Simulation summary

compound  system  functional  remark  result
gas-phase reaction SiCl3N(CH3)2 → SiCl3N(CH2)(CH3) + H  -  a collision-limit estimate on PBE0-D3(BJ) with Lindemann falloff  not checked against measurements  log10 of an upper bound on the rate constant in s⁻¹ (300 °C, in 100 Pa of N2) -16.7
a shorted capacitor of wurtzite Al0.67Sc0.33N (0001) between SrO-ended SrMoO3(001) electrodes  8 cation planes thick, ordered alloy with zigzag chains of the rarer cation, cubic perovskite SrMoO3 strained to fit the film, abrupt single-domain model  HSE06 band edges on the r²SCAN+rVV10 line-up  this method missed its lab check; an electrode reconstructed; sensitive to spin; carriers spilled into the film in r2SCAN+rVV10, so barriers and fields reflect a pinned band edge, not the interface  electron barrier (interface that the polarization points away from) 2.24 eV; electron barrier (interface that the polarization points toward) -0.52 eV; hole barrier (interface that the polarization points away from) 0.94 eV; hole barrier (interface that the polarization points toward) 3.70 eV
cleavage of iodine from surface-bound AlI₄, with AlI₃ and I both staying adsorbed, on θ-CuAl₂(001) terminated by aluminum  -  rev-vdW-DF2  this method missed its lab check; an adsorbate has partly split  activation barrier from the adsorbed reactant 0.12 eV
free pair of neutral hydrogen and lanthanum atoms  lowest electronic state identified  scalar-relativistic r²SCAN  -  energy of the next electron configuration found above the lowest (0.3 Å apart) 0.46 eV; energy of the next electron configuration found above the lowest (0.35 Å apart) 0.50 eV; energy of the next electron configuration found above the lowest (0.4 Å apart) 0.53 eV; energy of the next electron configuration found above the lowest (0.45 Å apart) 0.51 eV; energy of the next electron configuration found above the lowest (0.5 Å apart) 0.37 eV; energy of the next electron configuration found above the lowest (0.6 Å apart) 0.20 eV
La-doped wurtzite AlN with La on 8.33% of cation sites  (0001) growth plane, -3% biaxial strain, one quasi-random Al₄₄La₄N₄₈ simulation cell, free of domain walls  DFT (r2SCAN)  the same calculation in r2SCAN+rVV10 missed its lab check  piezoelectric constant d33,f of a clamped film (along its normal) 2.44 pm/V
clean (0001) surface of cobalt  reaction MoO2Br2 → MoOBr2* + O*, in-plane cell area 0.84 nm², pressure of the gas 10 Pa  transition-state theory on rev-vdW-DF2//r²SCAN+rVV10  this method missed its lab check on sticking probabilities; from a constrained structure, not a true saddle; the adsorbed molecule has a nearly broken bond; with estimated vibrations  log10 of the rate constant of the reaction from the adsorbed state in s⁻¹ (250 °C) 5.9
the second intermediate in the aqueous cleavage of the Si-Si bond of SiH3-SiH3 (a cluster model of silicon) by OH⁻  3 further explicit waters, etchant at 1 mol/L, associative path; at this point: with the bond broken and a new group on the center  B3LYP-D4/C-PCM  -  Si-Si distance (bond to the leaving group) 4.169 Å; Si-O distance (new bond) 1.660 Å; angle between the new bond and the bond to the leaving group 44 degrees
process HF(g) + e⁻ → F(g) + H⁺(g) + 2e⁻  -  r²SCAN-D4//ωB97X-D3(BJ)  not checked against measurements  thermochemical threshold energy at 0 K 19.29 eV